First-principles data

Within MACE-MPA-0 (machine-learned potential), S substituting for P in CuAu-ordered Ga2PAs in P-4m2 (1 in 8) is found to have a substitution energy of -0.17 eV. A neutral missing In atom in Ga1 In1 P2 in No. 156 (36-atom cell) was studied in DFT (r2SCAN) (remark: doubtful), where its net spin moment of the cell equals 0.250 μB and its largest spin moment on one atom equals 0.048 μB. Within DFT-PBEsol, a neutral missing vanadium atom in N4 Nb2 Ti1 V1 in No. 164 (32-atom cell) is found to have a density of states within about 0.4 eV of the Fermi level of 0.519 states/eV per atom, a spin polarisation near the Fermi level of 7.32 %, a net spin moment of the cell of 2.308 μB and a largest spin moment on one atom of 0.489 μB. A sheet of CdI2-type GeI2 in P-3m1 (1 layer) was studied in DFT-PBE, where its electron affinity equals 3.70 eV. The (100) surface of copper metavanadate in No. 2 (3.5 Å film) was studied in DFT-PBEsol, where its mean distance to the nearest neighbour equals 1.712 Å, its distance between the film's outermost nuclei equals 2.316 Å and its shortest distance between two atoms equals 1.660 Å. Within DFT-PBE, the (11-20) surface of Fe1 Mn1 Ni1 in No. 156 (4.9 Å film) (remark: doubtful: it includes the strain energy of another functional's geometry) is found to have a surface energy of 2.83 J/m². An ultrathin sheet of S5 Sb8 Se6 Te1 was studied in hybrid DFT (HSE06), where its ionization potential equals 5.35 eV. Within rSCAN, an ultrathin sheet of Hf1 S1 Se1 in No. 156 (4 layers) is found to have a calculated band gap of 0.88 eV. Within DFT-PBE, a neutral Zn-on-Mg antisite in MgZn3Te4 in P-43m (32-atom cell, from the pure elements) is found to have a defect formation energy of 0.73 eV. Within DFT (LDA), a (110) film of Fe (about 14 Å thick, with Ni for the outermost Fe) is found to have a density of states within about 0.2 eV of the Fermi level of 1.111 states/eV per atom, a spin polarisation near the Fermi level of 5.27 % and a largest spin moment on one atom of 2.358 μB. The (11-20) surface of Cd1 Hg1 S1 Se1 in No. 160 (4.2 Å film) was studied in DFT-PBEsol, where its mean distance to the nearest neighbour equals 2.487 Å, its distance between the film's outermost nuclei equals 2.691 Å and its shortest distance between two atoms equals 2.448 Å. Within SevenNet-0 (machine-learned potential), the (010) surface of Al1 In4 P3 Sb2 in No. 8 (4.3 Å film) is found to have a surface energy of 0.36 J/m². Al3 Sn1 in No. 139 was studied in DFT-PBE, where its density of states within about 0.4 eV of the Fermi level equals 0.465 states/eV per atom. The (10-10) surface of niobium gallium carbide in No. 194 (13.4 Å film) was studied in DFT-PBE, where its work function equals 4.08 eV. Al4 As3 Sb1 in No. 215 was studied in PET-OMat-S+D3(BJ) (machine-learned potential), where its volume equals 24.3 Å³ per atom. Within DFT (LDA), a (010) film of TiMo (about 12 Å thick ({110} on the underlying cubic axes), with Ta for the outermost Ti) is found to have a density of states within about 0.2 eV of the Fermi level of 1.117 states/eV per atom.